Computed values

r2SCAN gives ZrPtP (No. 187) a Zr 4d partial density of states at the Fermi level per eV per Zr atom of 1.23, a Pt 5d partial density of states at the Fermi level per eV per Pt atom of 0.22 and a P 3p partial density of states at the Fermi level per eV per P atom of 0.084.
r²SCAN+rVV10 gives Nb2NiSe4S2 (C2/m) a Ni 3d partial density of states at the Fermi level per eV per Ni atom of 0.23, a Nb 4d partial density of states at the Fermi level per eV per Nb atom of 0.45, a Se 4p partial density of states at the Fermi level per eV per Se atom of 0.10 and a S 3p partial density of states at the Fermi level per eV per S atom of 0.094.
r²SCAN+U gives Sr10Fe10O29 (No. 47) a Sr 4d partial density of states at the Fermi level per eV per Sr atom of 0.002, a Fe 3d partial density of states at the Fermi level per eV per Fe atom of 0.13 and an O 2p partial density of states at the Fermi level per eV per O atom of 0.12.
r2SCAN predicts that ZrCu2Ga2 (No. 139) has a Zr 4d partial density of states at the Fermi level per eV per Zr atom of 0.94, a Cu 3d partial density of states at the Fermi level per eV per Cu atom of 0.11, a Ga 4s partial density of states at the Fermi level per eV per Ga atom of 0.033 and a Ga 4p partial density of states at the Fermi level per eV per Ga atom of 0.24.